Calculated properties

Within DFT-r2SCAN, Nb₃Mo₄(02-21) surface [R-3m] is found to have an electron work function of 3.69 eV.